DFT results

Sn2SiC [P3m1], +2% uniaxial strain along [0001], other dimensions held
functional: rSCAN
remark: doubtful
average Fermi velocity: 3.540 10⁵ m/s

TiNiGe [Pnma], uniaxial [010] strain of -1%
functional: r2SCAN
maximum first-shell Ge–neighbour separation r_max: 2.668 Å
mean lateral strain ε_lat: 0.314 %

BaMg₂O₃ [Immm]
functional: mBJ
calculated minimum direct energy gap: 4.904 eV

ordered Ga₀.₅Al₀.₅N [R3̄m], at 1.5 GPa
functional: PBEsol
remark: doubtful
Tr(κL)/3 at 300 K: 19.34 W/mK
phonon thermal conductivity perpendicular to the c-axis at 300 K: 19.39 W/mK
c-axis component of the lattice thermal conductivity tensor at 300 K: 19.23 W/mK
lattice thermal conductivity (κxx + κyy + κzz)/3 at 300 K with one isotope per element: 19.48 W/mK